DFT results

Formula & Symmetry & Functional & Result \\
\hline
mercury oxide HgO$_{2}$ & C2/m & rev-vdW-DF2 & mass density 8.16 g/cm3; formation energy with respect to competing phases 258 meV atom⁻¹ \\
GeSbAsO$_{6}$ & P312 & r2SCAN+rVV10 & calculated minimum direct band gap 2.41 eV \\
MgSiAsP & I212121 & r2SCAN & ΔE$_{f}$ -0.5 eV atom⁻¹ \\
barium palladium silicide Ba$_{4}$Pd$_{3}$Si$_{5}$ & R3 & r2SCAN, from the Fermi surface & average plasma frequency 1.85 eV \\